Calculated properties

CaAgAs in P63mc / r2SCAN / splitting of the top two valence bands 0.00 eV
Rb2Ti(BO3)2 in R-3m / r2SCAN / splitting of the top two valence bands 0.44 eV
KSrGeCl5 in C2/c / r2SCAN+rVV10 / splitting of the top two valence bands 0.00 eV
SrHg(SeO3)2 in R-3 / r2SCAN / splitting of the top two valence bands 0.49 eV
BaAcAgS3 in Cmcm / r2SCAN+rVV10 / splitting of the top two valence bands 0.00 eV
Au2InSbSe4 in P1 / r2SCAN+rVV10 / splitting of the top two valence bands 0.59 eV
PrCdAsO in P4/nmm / r2SCAN / splitting of the top two valence bands 0.00 eV
CsRbPb2Bi2 in Imm2 / r2SCAN+rVV10 / splitting of the top two valence bands 0.41 eV
Ca5Sn2Te2 in Cmce / r2SCAN+rVV10 / splitting of the top two valence bands 0.17 eV
C12H16N6O6 in P21/c / r2SCAN+rVV10 / splitting of the top two valence bands 0.00 eV
AgScP2O7 in C2 / r2SCAN / splitting of the top two valence bands 0.86 eV
Rb2SmHoSe4 in P2/m / r2SCAN+rVV10 / splitting of the top two valence bands 0.00 eV
Se2F in P1 / r2SCAN+rVV10 / splitting of the top two valence bands 1.40 eV
CaC2 in I4/mmm / r2SCAN / splitting of the top two valence bands 1.33 eV
Y6MgSi2Se14 in P3 / r2SCAN / splitting of the top two valence bands 0.00 eV
NaMgAl(SO4)3 in R3c / r2SCAN / splitting of the top two valence bands 0.03 eV